| crystal | space group | case | functional | result |
|---|---|---|---|---|
| Nb5Pb2Te2 | No. 139 | - | r2SCAN+rVV10 | calculated density 9.13 g/cm³; atomisation energy per atom 5.16 eV atom⁻¹; density of states at the Fermi energy 0.586 per eV per atom |
| GdGa15As16 | No. 217 | - | r²SCAN | mean atomic volume 23 A^3/atom |
| ZrNi4P2 | No. 136 | - | r²SCAN | modulus of elasticity in shear 90 GPa; E-modulus 236 GPa |
| Fe3Co | P4/mmm | (210) surface | r²SCAN | surface energy γ 2.8 J m-2 |
| K2SeS4 | No. 5 | - | HSE06+D3 | magnetic moment per atom 0.0 μB per atom |
| Bi7Ni4AsO24 | No. 13 | - | HSE | largest local moment 1.71 Bohr magnetons; net magnetization 0.00 T; energy change from FM to the most stable non-FM ordering -8 meV per magnetic atom |
| (0 0 1) Zn10PdO12 surface | No. 12 | - | r²SCAN | surface energy γ 0.7 J m-2 |
| RhBiSb | P21/c | - | r2SCAN+rVV10 | calculated density 10.35 g/cm³; energy relative to competing phases -10 meV atom⁻¹; atomisation energy per atom 4.10 eV atom⁻¹; density of states at the Fermi energy 0.09 per eV per atom |
| (1 1 0) Zr4Ni4SnGe3 surface | No. 215 | nonmagnetic calculation | r2SCAN+rVV10 | surface energy γ 2.5 J m-2 |
| Mg2SeS | Pnma | - | HSE | theoretical min. direct gap 3.65 eV |
| ReAu3AlSi | No. 129 | - | r²SCAN | calculated density 14.87 g/cm³; energy relative to competing phases 6 meV atom⁻¹; atomisation energy per atom 4.63 eV atom⁻¹; density of states at the Fermi energy 0.19 per eV per atom |
| (10-10) KSnP surface | No. 186 | - | r2SCAN+rVV10 | surface energy γ 0.6 J m-2 |